1. AlHf4C2Se [#187], -0.75% equibiaxial strain in (0001): DFT (PBEsol) mean density of states in a window of roughly ±0.2 eV centred on EF 0.203 states/eV per atom, strain energy per atom 2.071 meV atom⁻¹, mean in-plane stress σ∥ (positive = tensile) -2.517 GPa
2. C4H16Cl6N2Pt [Immm], -1.6% uniaxial strain along [100]: mBEEF calculated energy gap 2.47 eV